First-principles data

monoclinic HfCdMgLi2O5 (C2, No. 5), gap: HSE06, wavelength: 589, thickness: 500 | r2SCAN with independent particles and HSE06's gap, at 589 nm | refractive index n at 589 nm (below the direct band gap) 1.93 | double refraction at 589 nm (if that is longer than the direct-gap wavelength) 0.024
Ga3AlN4 (Pmn21), gap: G0W0, wavelength: 589, thickness: 500 | r2SCAN with independent particles and G0W0's gap, at 589 nm | refractive index n at 589 nm (below the direct band gap) 2.17 | double refraction at 589 nm (if that is longer than the direct-gap wavelength) 0.027